formula & space group & case & theory & result \\
\hline
CO$_{2}$-III & - & (010)-plane biaxial strain: +2.25%, cell clamped out of plane & PBEsol+D3 & calculated min. direct gap 7.232 eV \\
monoclinic Sc$_{4}$SiGeSe$_{2}$ & P2/m & - & MACE-MPA-0 (machine-learned potential) & G$_{Hill}$ 47.60 GPa; E$_{VRH}$ 115.8 GPa; Poisson's ratio (Hill) 0.216; polycrystalline longitudinal elastic wave velocity v$_{l}$ 5.466 km/s; S-wave velocity of the polycrystalline material 3.288 km/s; Debye temperature from elastic constants 394.5 K \\